We ran r2SCAN on TaCoP [P21/m] and found that its electronic density of states N(EF) with SO coupling is 0.62 per eV per atom and its spin-orbit-corrected cohesive energy E_coh is 5.93 eV/atom.